Computed values

Mo2WPt6Cu3 in Cmmm, +1% biaxial strain in the (001) plane; HISS; density of states within about 0.4 eV of the Fermi level 0.363 states/eV per atom
Pb3Ru4Mn in I4/mmm, #139, (001)-plane biaxial strain: +1.6%; DFT-HSE06; density of states within about 0.4 eV of the Fermi level 0.382 states/eV per atom; largest spin moment on one atom 4.392 μB
Al2TaTi3N2 in P-3m1, #164, -1.5% strain applied along the [11-20] axis; DFT-PBEsol; density of states within about 0.4 eV of the Fermi level 0.383 states/eV per atom; energy relative to the unstrained cell 2.787 meV/atom; uniaxial stress, positive in tension -4.599 GPa
Al4Cu2MoNb in C2, #5; BEEF-vdW; density of states within about 0.4 eV of the Fermi level 0.631 states/eV per atom
Zn3Ti9CN2 in P-3m1, #164; DFT-PBEsol; density of states within about 0.4 eV of the Fermi level 0.650 states/eV per atom
InAu2SeS2 in Cc, #9; mBEEF; density of states within about 0.4 eV of the Fermi level 0.187 states/eV per atom
ScCrO4 in I41/amd, spins alternating (001) planes; DFT-r2SCAN; density of states within about 0.4 eV of the Fermi level 0.343 states/eV per atom; largest spin moment on one atom 0.967 μB; energy relative to the ferromagnetic start 34.24 meV per Cr atom
CrZn2S4 in Aem2, #39; rev-vdW-DF2; density of states within about 0.4 eV of the Fermi level 0.308 states/eV per atom; spin polarisation near the Fermi level 95.27 %; largest spin moment on one atom 2.015 μB; energy relative to the I-42m order 94.36 meV/atom
ZrHfB in P2/m, #10; DFT-r2SCAN; density of states within about 0.4 eV of the Fermi level 0.561 states/eV per atom
Al2Pt6Ni3Ir in P3m1, #156; r2SCAN+rVV10; density of states within about 0.4 eV of the Fermi level 1.079 states/eV per atom
Sn3Ta2S10 in P-3m1, #164; rev-vdW-DF2; density of states within about 0.4 eV of the Fermi level 0.260 states/eV per atom
BaSrCo4O8 in P-31m; DFT-PBEsol (remark: not the ground state); density of states within about 0.4 eV of the Fermi level 0.748 states/eV per atom; spin polarisation near the Fermi level -1.30 %; largest spin moment on one atom 1.190 μB
Mg4Mn4WCr3Mo4 in P-43m, #215; DFT-PBEsol (remark: doubtful); density of states within about 0.4 eV of the Fermi level 0.694 states/eV per atom; spin polarisation near the Fermi level -42.66 %; largest spin moment on one atom 2.009 μB
MoTa2Ti in P4/mmm, #123; DFT-r2SCAN; density of states within about 0.4 eV of the Fermi level 1.221 states/eV per atom; energy relative to the Fm-3m order -17.82 meV/atom
Sn8Ge3C5 in Pm; DFT-PBEsol; density of states within about 0.4 eV of the Fermi level 0.303 states/eV per atom
CdVF6 in Fm-3m, spins alternating (001) planes; DFT-PBEsol; density of states within about 0.4 eV of the Fermi level 0.526 states/eV per atom; largest spin moment on one atom 0.825 μB; energy relative to the ferromagnetic start 7.26 meV per V atom